DFT results

Mg3CdTe4 (magnesium cadmium telluride) in P-43m, cubic, B_Te, alloy with ordered site occupancies | HSE06 (remark: spin-orbit coupling matters here, and is left out; the host's gap may be too narrow) | transition level above valence band (-1/-2): 2.28 eV | transition level below conduction band (-1/-2): 0.47 eV
monoclinic zirconium(IV) oxide, N_O, O sublattice position coordinated by 3 Zr atoms, mean separation 2.09 Å, total spin magnetization 0 μB (charge state +1), 1 μB (charge state 0) | r2SCAN (remark: one charge is never the lowest (negative U)) | mass-weighted displacement ΔQ between the charge states (+1/0): 5.58 amu^½ Å | largest displacement of an atom between the charge states (+1/0): 0.88 Å
bulk GaSb (F-43m) in which Te substitutes for 6.25% of the Sb (N_Te = 1.1×10²¹ cm⁻³), ordered neutral dopants, r2SCAN+rVV10 lattice parameters of the pristine host, spin-orbit coupling neglected | HSE06 on r²SCAN geometries (remark: not checked against measurements; the sampled k-points may miss some valleys) | Fermi level above the conduction band edge (undoped host with as many electrons in jellium): 0.612 eV
ZnInGaO4 (IGZO) in R3m, rhombohedral, Ca_Zn, ordered model, charge q = 0, n_def = 1×10²⁰ cm⁻³ | r²SCAN + T-matrix and Boltzmann transport (remark: this method missed its lab check; the real, disordered material conducts heat much less well) | lattice thermal conductivity at 300 K (along c): 15.6 W/(m K)
indium gallium oxide (amorphous, 3 In per 1 Ga), O atom (bonded to 4 In; 3.24 Å from the defect) at an O vacancy holding one H (charge +1; as H on metal; the missing O was bonded to 4 In; nearest metals In at 2.2 Å, In at 2.4 Å, In at 2.6 Å, In at 2.7 Å and Ga at 2.9 Å) | r2SCAN (remark: such values missed their lab check; a learned potential made the glass) | quadrupole coupling C_Q of ¹⁷O: 1.25 MHz | field-gradient asymmetry η: 0.46
rutile TiO2, clean (110) surface, ordered monolayer of the sulfonic acid C18H38O3S (R-SO3H → RSO3* + H*, R = octadecyl, H* on a surface anion) | BEEF-vdW on rev-vdW-DF2 geometries (remark: this kind of calculation missed its lab check; sensitive to the slab's thickness; at one density or more, not every molecule is bonded to the surface; at one density or more, protons moved, so the layer isn't quite the equation's product) | packing density with the lowest energy per molecule (out of 2.61, 3.49 and 5.23): 2.61 molecules/nm²
gaseous MgCp(NEt2), name: (cyclopentadienyl)(diethylamido)magnesium | ωB97M-V without VV10//ωB97X-D3(BJ) (remark: not checked against measurements) | mean static electronic polarizability: 19.8 Å³
initially bare ZrN(100), after adsorbing 2.4 H per nm², reaction H(g) → H(surface), 0.84 nm² cell | rev-vdW-DF2//r²SCAN+rVV10 (remark: not checked against measurements) | mean reaction energy (from zero up to this coverage): -2.47 eV
O adsorbed at 8.8 per nm² on H-terminated Ge(110) (one H on each top Ge), removal of one surface atom as Ge(g), 1.36 nm² supercell | HSE06//r²SCAN+rVV10 (remark: not checked against measurements; an upper bound) | removal energy (at the easiest site found, with any ligands taken from the surface): 5.64 eV
AuAl2 (gold dialuminide) in Fm-3m, cubic, Os_Al | r2SCAN | Bader charge of Os: -0.47 e | magnetic moment of Os: 0 μB | relaxation volume: -1.0 Å³ | shortest Os-Au distance: 2.65 Å | shortest Os-Al distance: 2.94 Å
3C-carborundum in F-43m, cubic, Mo_Si, 3C polytype, charge 0, spin 1, about Td symmetry, nucleus: Si with 4 C at 1.87 to 1.89 Å, 3.12 Å from the atom with the most spin, mean of 12 alike | DD-PBE0 on HSE06 geometries | net spin on the atom (in its Voronoi cell): 0.019 electrons
the reaction Mo((CH3)3CN)2(N(CH3)2)2(g) + 8/3 SiH3Cl(g) → MoSi2(s) + 2/3 SiCl4(g) + 2 CH3C(CH2)CH3(g) + 2 CH3NCH2(g) + 6 H2(g) + N2(g) | RPBE//rev-vdW-DF2 (remark: this method missed its lab check, putting depositions too far uphill) | electronic reaction energy: 1.20 eV | reaction free energy with each gas at 1 bar (200 °C): -4.63 eV | reaction free energy with each gas at 1 bar (300 °C): -5.67 eV | reaction free energy with each gas at 1 bar (400 °C): -6.71 eV